First-principles data

With optB88-vdW//r2SCAN+rVV10, we obtain for tetraisopropoxohafnium adsorbed on a full inhibitor layer of acetic acid (bound by AcOH + NH2* → C2H3O2* + NH3; 4.3 per nm²), less one molecule per cell, on NH2/NH-terminated amorphous Si3N4 (4.3 NH2/nm², 4.3 NH/nm²) (A = 1.16 nm² per cell) (remark: not checked against measurements; crowded by its periodic images; one patch of a glass that a learned potential made; the slab has a lower form) a non-dissociative adsorption energy (negative if bound) of -1.66 eV.
With DD-r2SCAN, we obtain for a Co dopant on a Ga site in monoclinic Ga2O3 (most stable geometry for each charge state) (remark: the supercell may bias an open shell's anisotropy; not checked against measurements) a lowest principal value of the elastic dipole tensor for q = +1, E_F = E_VBM (positive = expansive) of -6.5 eV, a second-largest principal value of the elastic dipole tensor P_ij at q = +1 with the Fermi level at the valence band edge (positive sign for expansion) of -5.9 eV and a most positive principal value of the elastic dipole tensor for charge state +1, Fermi level pinned at the VBM (positive for an expansive defect) of -4.4 eV.
With scalar-relativistic r2SCAN, we obtain for the isolated neutral Li–Ca diatomic system (lowest-energy electronic solution found, classical scattering integral over the repulsive part of the pair potential, Li impact on Ca at rest, energy as E_lab) (remark: not checked against measurements) a nuclear stopping cross-section S_n(E) at E = 117 eV of 51.0 eV Å², a nuclear stopping cross-section S_n(E) at E = 352 eV of 67.6 eV Å², a nuclear stopping cross-section S_n(E) at E = 1173 eV of 85.1 eV Å² and a nuclear stopping cross-section S_n(E) at E = 3519 eV of 85.1 eV Å².
Calculations on the reaction Si-O + CH3OH → Si-OCH3 + H-O of one molecule with one Si-O bond in SiO2 in the amorphous state (attack at the Si of one SiO4 unit, 1.62 Å bond picked for low final-state energy, leaving O shared by 2 Si with a bridging angle of 143°) with r2SCAN+rVV10 (remark: this method missed its lab check on reaction energies; a learned potential made the glass) yield an energy of the product minus that of the free molecule plus the empty glass of -1.03 eV.
Calculations on substitutional platinum on an tungsten site in a-W2N (mean across local environments, one per site) with DFT (r2SCAN) (remark: a learned potential made the glass) yield an atoms-in-molecules (AIM) charge on Pt of -1.14 e, a Bader atomic volume of Pt of 19.1 Å3, a local magnetic moment of Pt of 0.0 Bohr magnetons and a d_min(Pt–X), X = any neighbouring atom of 2.47 Å.
Calculations on the reaction Ti(N(CH3)2)2Cl2* → Ti(N(CH3)2)2Cl* + Cl* on Al-terminated Al3Ti(110) with RPBE//rev-vdW-DF2 (remark: this method puts whole depositions too far uphill) yield a reaction energy at infinite separation of the adsorbed species of -0.15 eV.
With ωB97M-V/SMD//B3LYP-D4 with 12 explicit outer waters, we obtain for the aqueous equilibrium [Hf(OH)2(H2O)6]²⁺ + C6H6O2 ⇌ [Hf(C6H5O2)(OH)(H2O)5]²⁺ + 2 H2O (ligand, in any protonation state: catecholate) (remark: not checked against measurements, and ωB97M-V/SMD's mean absolute error on binding constants is 1.8 log units) a base-10 logarithm of the equilibrium constant at 25 °C of 3.5 and a standard Gibbs free energy change for the reaction at 25 °C of -19.7 kJ/mol.
Calculations on one H2 molecule in HfSiO4 in the amorphous state with transition-state theory on rev-vdW-DF2 on r2SCAN+rVV10 geometries (remark: not checked against measurements; a learned potential made the glass; uncertain by an order of magnitude or more; a real film may be far more permeable; in some cells the top is approximate, as no saddle converged) yield a log10 permeability in mol/(m s Pa) at 25 °C (dilute-gas limit, median of 5 cells) of -25.7, a log10 permeability in mol/(m s Pa) at 200 °C (dilute-gas limit, median of 5 cells) of -21.2, a log10 permeability in mol/(m s Pa) at 400 °C (dilute-gas limit, median of 5 cells) of -18.8 and a log10 permeability in mol/(m s Pa) at 900 °C (dilute-gas limit, median of 5 cells) of -16.4.
Calculations on the band of the bend of OH bonded to Ge (the higher in wavenumber of 2 such; one mode per cell) at the reacting site after the step O-H* + HfCl4 → O-HfCl3* + HCl on Ge(100)-2×1 saturated with one OH and one H per dimer (OH groups aligned on one side of the row) (in-plane cell area of 1.3 nm²) with rev-vdW-DF2 (remark: not checked against measurements; the product may have lower forms) yield an IR intensity per cell with the field normal to the surface of 5.9 km/mol.
With ωB97M(2)//PBE0-D3(BJ), we obtain for the gas-phase reaction Se(OiPr)2 → SeH(OiPr) + Me2CO (remark: not checked against measurements) a ΔH^‡(298 K), single step of 228.3 kJ/mol.
With DFT (r2SCAN), we obtain for a Cu dopant on a N site in Ti2CN in I4_1/amd, No. 141 (atomically ordered alloy) a partial charge on copper from Bader analysis of -0.84 e, a magnetic moment on the Cu atom of 0.0 Bohr magnetons, a defect relaxation volume of 10.5 Å3, a closest Cu-Ti contact of 2.33 Å and a closest Cu-C contact of 3.02 Å.
With DFT (r2SCAN), we obtain for an extra Mo atom in amorphous SiO2 with one OH group per six Si (total cell charge 0, mean over cells of the lowest-energy site) (remark: the glass is a bond-switching model) an atoms-in-molecules (AIM) charge on Mo of 1.68 e and a total spin moment M_tot of 2.7 Bohr magnetons.
Calculations on bond cleavage in N(CH3)2* yielding CH3NCH2* + H* on ε-TaN(10-11) terminated by N atoms with harmonic transition-state theory on RPBE//rev-vdW-DF2 yield a log10 of the rate constant of the forward reaction in s⁻¹ at 200 °C of 2.4, a log10 of the rate constant of the forward reaction in s⁻¹ at 300 °C of 4.2, a log10 of the rate constant of the forward reaction in s⁻¹ at 400 °C of 5.4 and a log10(k_rev/s⁻¹) at 300 °C, per site at unit coverages of -2.8.
Calculations on the first transition state in the aqueous cleavage of the Si-Si bond of SiH2(OH)-Si(GeH3)3 (a cluster model of SiGe) by F⁻ (3 further explicit waters, etchant at 1 mol/L, associative path; at this point: Si-F forms) with B3LYP-D4/C-PCM yield a Si–Si(leaving group) distance of 2.348 Å, a magnitude of the imaginary vibrational frequency of 75 cm-1, a r(Si–F, forming) of 2.219 Å and a forming bond–leaving group bond angle of 82 deg.
Calculations on a Ge dopant on a N site in α-GaN (charge 0, spin 1/2, about C1 symmetry, nucleus: Ga with 4 N at 1.92 to 1.95 Å, 5.01 Å from the atom with the most spin) with PBEsol on HSE06 geometries yield a ⁶⁹Ga quadrupole coupling constant of -7.16 MHz and a Voronoi spin population of the atom of 0.007 electrons.
With r2SCAN+rVV10 with HSE06 band edges + a hydrogenic model with r2SCAN's band mass, we obtain for B in an interstitial position in zincblende InSb in F-43m, No. 216 (remark: an unsure finite-size correction; a lower state may be missing; spin-orbit coupling matters here, and is left out; this method missed its lab check) an E(0/+1) - E_VBM of 0.36 eV and an E_CBM - E(0/+1) of 0.00 eV.
With PBEsol ΔSCF on r2SCAN+rVV10 geometries, we obtain for a surface Ti atom (bonded to 8 Si, and to N of the adsorbate; 0.1 Å above the adsorbate-free surface's top heavy atom) beside intact adsorbed HNMe2 on bare C54-phase TiSi2(001) (surface coverage 0.64 nm⁻²) (remark: its lab check passed, but had no case like this; the thin slab distorts; the surface is metastable, as it has a lower form; its calibration, in a metal, may not carry over) a Ti 2p3/2 BE (vs. E_F, one-point calibration to experiment) of 454.00 eV.
With CCSD(T)//ωB97X-D3(BJ), we obtain for the gas-phase dissociative ionization e⁻ + AlH3(OMe2) → AlH2(OMe2) + H⁺ + 2 e⁻ (remark: not checked against measurements) a thermochemical onset at 0 K of 17.35 eV.
With transition-state theory on ωB97M-V//PBE0-D3(BJ), we obtain for the gas-phase reaction BiPh3 + HF → BiPh2F + C6H6 (remark: not checked against measurements; the barrier from the reactants' complex may be much higher) a log10 of the pseudo-first-order rate coefficient (s⁻¹) at 200 °C under 100 Pa of the co-reactant of -5.3, a log10 of the pseudo-first-order rate coefficient (s⁻¹) at 300 °C under 100 Pa of the co-reactant of -3.9 and a log10 of the pseudo-first-order rate coefficient (s⁻¹) at 400 °C under 100 Pa of the co-reactant of -3.0.
With DFT (r2SCAN), we obtain for an interstitial N2 molecule in amorphous In-Ga-Zn oxide (In:Ga:Zn = 1:3:2) (charge 0, as an N2 molecule, with N bonded to no metal, and N bonded to no metal) (remark: a learned potential made the glass) a length of the N-N bond of 1.095 Å, an ω_max of the defect (harmonic, host fixed) of 2375 cm-1 and a mean atoms-in-molecules (AIM) charge of that nitrogen of -0.05 e.
With HSE06 band edges on the r2SCAN+rVV10 line-up, we obtain for a T-phase (P4mm) BaTiO3 (001) layer between two grounded Rh (001) contacts (16 cation planes thick, ending in TiO2 below and BaO above, fcc Rh strained to fit the film, abrupt single-domain model, polarized toward the top interface) (remark: this method missed its lab check) a Schottky barrier for electrons Φ_Bn (P away from the contact) of 0.83 eV, an electron barrier height for polarization directed toward the interface of 1.19 eV, a φ_Bp at the interface where P points from the electrode into the film of 2.51 eV and a hole barrier height for polarization directed toward the interface of 2.15 eV.
With RPBE//r2SCAN+rVV10, we obtain for the reaction Zr* + NbF5(g) → [1 Nb in Zr's place, with 1 F adsorbed]* + ZrF4(g) at a top Zr atom (originally bonded to 6 O) on bare monoclinic ZrO2(-111) (1.33 nm² cell) (remark: not checked against measurements) a reaction energy for the conversion step of -0.52 eV.
Calculations on the reaction Sc(C2H5)Cl2* + H* → ScCl2* + C2H6* on the Al/Sc-terminated Al3Sc(111) surface with rev-vdW-DF2 (remark: this method puts whole depositions too far uphill) yield a reaction energy at infinite separation of the adsorbed species of -0.03 eV.
With r2SCAN with semicore states, we obtain for an O atom (bonded to 2 In and 2 Ga at 1.93 to 2.25 Å) in amorphous In-Ga mixed oxide with a molar In-to-Ga ratio of 1:1 (quenched, defect-free, sample ID 1) (remark: such values missed their lab check; a learned potential made the glass) a ¹⁷O quadrupole coupling C_Q (eQV_zz/h) of -3.02 MHz.
Calculations on the isolated neutral P–Sb diatomic system (lowest electronic state found, positive when Sb carries the partial positive charge) with scalar-relativistic r2SCAN yield a μ at 1.3 Å separation of 0.83 D, a μ at 1.4 Å separation of 0.72 D, a μ at 1.5 Å separation of 0.74 D, a μ at 1.6 Å separation of 0.83 D, a μ at 1.8 Å separation of 1.07 D and a μ at 2 Å separation of 1.28 D.
With DFT (r2SCAN), we obtain for an O atom (bonded to 2 In and 2 Zn; 2.91 Å from the defect) at interstitial H (charge +1; as a hydroxyl; nearest metals Zn at 2.5 Å, Ga at 2.6 Å, In at 2.6 Å, Zn at 2.9 Å and In at 3.1 Å) in InGaZnO4 quenched into the amorphous state at 270 K ps⁻¹ (remark: not checked against measurements; a learned potential made the glass; without the cell's charged background, about 0.2 eV higher per unit of positive charge; with the core hole its sign may differ) an O 1s XPS binding energy shift (initial-state approximation) referenced to the mean of all O sites in the defect-free film of -0.01 eV and a defect-induced initial-state shift in the O 1s binding energy of the same atom of 0.18 eV.
With PBEsol (partly with r2SCAN force constants) + T-matrix and Boltzmann transport, we obtain for C on As's site in cubic BAs in F-43m (charge -1, no free-carrier scattering) (remark: the same calculation in r2SCAN missed its lab check on dopants that give free carriers; from a small supercell, whose images affect the defect strongly) a defect concentration giving Δκ_L/κ_L,0 = −10% at 300 K of 8.9e+17 per cm³ and a defect concentration giving Δκ_L/κ_L,0 = −50% at 300 K of 1e+19 per cm³.
Calculations on the gas-phase oxidative addition of H2 to IrH(CO)3 to form IrH3(CO)3 with r2SCAN-D4//ωB97X-D3(BJ) (remark: the same calculation in ωB97M-V missed its lab check on activation energies) yield a singlet TS enthalpy relative to isolated reactants (T = 298 K) of -3.8 kJ/mol.
Calculations on the gas-phase dissociation GaBr3(NHMe2) → GaBr2(NHMe2) + Br with PBE0-D3(BJ)//ωB97X-D3(BJ) (remark: not checked against measurements) yield an energy required to break the bond at T = 0 K of 3.84 eV.
Calculations on dissociative ionization of gaseous Se(CF3)Cl to SeCl⁺ + CF3 + 2e⁻ by electron impact with ωB97M-V//ωB97X-D3(BJ) (remark: not checked against measurements) yield a thermochemical onset at 0 K of 11.87 eV.
With transition-state theory on r2SCAN+rVV10, we obtain for the Mo monomer on W(110) with a quarter of the first-layer atoms replaced by Mg (remark: not checked against measurements; the added element's arrangement is assumed) a hop frequency per pathway in the easiest direction at 25 °C of 1.4e-23 s⁻¹, a hop frequency per pathway in the easiest direction at 100 °C of 2.4e-16 s⁻¹, a hop frequency per pathway in the easiest direction at 250 °C of 4.4e-08 s⁻¹ and a hop frequency per pathway in the easiest direction at 400 °C of 0.0017 s⁻¹.
With PBEsol on r2SCAN geometries, we obtain for slip by 1/2[1-10] on (111) in Cu3Au in Pm-3m (between atomic planes 2.12 Å apart, under 2% tensile biaxial strain in the plane) (remark: not checked against measurements) an unstable SFE with out-of-plane relaxation only of 614 mJ/m² and a generalized stacking fault energy (GSFE) at the end of the slip path, relaxed only normal to the fault plane of 153 mJ/m².